| Formula | System | Method | Remark | CQ(⁵⁵Mn) [MHz] |
|---|---|---|---|---|
| alpha-GaN | Mn_Ga–Sn_Ga pair, charge 0, spin 5/2, about C1 symmetry, nucleus: Mn with 4 N at 2.05 to 2.09 Å, part of the defect and with the most spin | r2SCAN on HSE06 geometries | not checked against measurements | 15.8 |